zircon-type ZrSiO4, Lu_Zr, on 1 of 8 sublattice sites
functional: B1WC
remark: doubtful
total spin magnetic moment of the cell: 0.250 μ_B
maximum site-projected spin moment: 0.019 μ_B

monoclinic CaY2Se4 (P2/m), P_Se (5-fold site), on 1 of 16 sublattice sites
functional: rMS-RPBEl
total spin magnetic moment of the cell: 1 μ_B
maximum site-projected spin moment: 0.273 μ_B

monoclinic sulfur trioxide (SO3) (P21/c), vanadium on the S site, on 1 of 8 sublattice sites
functional: r²SCAN+D3(BJ)
total spin magnetic moment of the cell: 1 μ_B
maximum site-projected spin moment: 0.705 μ_B

monoclinic NaZr2VF11 (C2/m), S_F (site 4 of 5), on 1 of 22 sublattice sites
functional: DFT (PBEsol)
total spin magnetic moment of the cell: 5 μ_B
maximum site-projected spin moment: 1.965 μ_B

tetragonal strontium hafnate, Ta_Hf, Ta doping level: 12.5%
functional: r2SCAN meta-GGA
remark: doubtful: the moment doesn't fit the electron count, so bands are partly filled on this k-mesh
total spin magnetic moment of the cell: 0.556 μ_B
maximum site-projected spin moment: 0.177 μ_B

monoclinic CsRbAg2HfSe4 (P2), Bi_Hf, on 1 of 4 sublattice sites
functional: r²SCAN+D3(BJ)-ATM
total spin magnetic moment of the cell: 1 μ_B
maximum site-projected spin moment: 0.171 μ_B

trigonal ordered Ga0.875Al0.125Te0.5Se0.5 (P3m1), Pb_Ga (site 5 of 7), on 1 of 21 sublattice sites
functional: MS1
remark: doubtful
total spin magnetic moment of the cell: 0.250 μ_B
maximum site-projected spin moment: 0.033 μ_B

monoclinic ordered Mg0.25Cd0.5Zn0.25Te (Pm), Sb_Zn, on 1 of 4 sublattice sites
functional: PBEsol+D3(BJ)
remark: doubtful
total spin magnetic moment of the cell: 0.000 μ_B
maximum site-projected spin moment: 0.000 μ_B